{"formula": "Mg-Ni-Zn compound Mg₅NiZn₄", "sg": "P4/mmm", "case": "(110) facet, slab thickness = 9.0 Å", "xc": "DFT-r2SCAN", "remark": "doubtful: the cells may differ in a second way, such as a distortion that only some of them made, so their differences needn't come from the stated change", "work function [eV]": 3.88}
{"formula": "calcium nickel silicide (CaNi₄Si₆)", "sg": "I4̄2m", "case": "(001) facet, slab thickness = 4.2 Å", "xc": "DFT-r2SCAN", "work function [eV]": 4.89}
{"formula": "Ta-Pt compound Ta₅Pt", "sg": "Cmmm", "case": "(100) facet, slab thickness = 10.0 Å", "xc": "DFT-PBEsol", "work function [eV]": 4.02}
{"formula": "Ir-In compound Ir₂In₃", "sg": "P3̄m1", "case": "(0001) facet, slab thickness = 5.5 Å", "xc": "v2-sregTM", "remark": "doubtful", "work function [eV]": 4.60}
{"formula": "Ti4VGe3", "sg": "I4/mcm", "case": "(101) surface, 8.8 Å film", "xc": "DFT-HSE06", "work function [eV]": 3.80}
{"formula": "Ca-Ag-Zn compound CaAg₄Zn₂", "sg": "I4/mmm", "case": "(101) facet, slab thickness = 12.5 Å", "xc": "BLYP", "work function [eV]": 3.94}
{"formula": "strontium gold indium germanide (Sr₃AuIn₃Ge₂)", "sg": "P6̄2m", "case": "(101̄0) facet, slab thickness = 19.6 Å", "xc": "r2SCAN+SOC", "work function [eV]": 2.80}
{"formula": "InSTe", "sg": "Cmcm", "case": "(001) facet, slab thickness = 14.2 Å", "xc": "HSE12s+SOC", "work function [eV]": 5.02}